LDA run on monolayer of ZrOF2 isostructural with NbOI2, after relaxation of an initially polar structure (remark: not checked against measurements; it has no polar well) finished: lattice constant along the metal-oxygen chain axis = 3.935 Å, lattice constant along the halogen-bridged axis = 6.646 Å, thickness between its outer atomic planes = 2.55 Å, metal dimerization (long minus short metal-metal distance across the halogen bridges) = 0.000 Å
PBEsol run on NbOI2 monolayer (NbOI2 structure type), +4% strain along the halide-bridged axis only, chain axis clamped, geometry relaxed from a polar starting point (remark: not checked against measurements; it has no polar well) finished: lattice constant along the metal-oxygen chain axis = 3.860 Å, lattice constant along the halogen-bridged axis = 7.765 Å, thickness between its outer atomic planes = 4.48 Å, metal dimerization (long minus short metal-metal distance across the halogen bridges) = 1.293 Å, 2D stress along the metal-oxygen chain axis (positive if tensile) = 0.24 N/m, 2D stress along the halogen-bridged axis (positive if tensile) = 2.37 N/m